First-principles data

Compound & Case & Theory & Remark & Result \\
\hline
H-covered AlN(0001) & neutral Y atom on Al's site, 3/4 of top-layer atoms capped by H, 1.00 nm² supercell & HSE06-D3(BJ)//r²SCAN+rVV10 & r2SCAN+rVV10 missed its lab check; includes a rearrangement of the surface & segregation energy from the fifth atomic layer to the top atomic layer (a covered site) (negative if favourable) -2.60 eV; segregation energy from the fifth atomic layer to the top atomic layer (a threefold site) (negative if favourable) -2.59 eV; ΔE_seg from layer 5 to layer 3 (negative = favourable) 0.18 eV \\
H-covered AlN(0001)-(2×2) surface with N adatoms & neutral B atom on Al's site, 1.00 nm² slab cell & HSE06-D3(BJ)//r²SCAN+rVV10 & r2SCAN+rVV10 missed its lab check & segregation energy from the fifth atomic layer to a covered top-layer site (negative if favourable) -1.01 eV \\